Simulation summary

Pt₂Al₃ (P3̄m1, #164), substrate-free layer, 1.06 nm thick, parallel to the (011̄2) plane, number of atomic layers N = 15
functional: PBEsol on rescaled r2SCAN geometries
remark: this method missed its lab check on elements' work functions
work function: 4.68 eV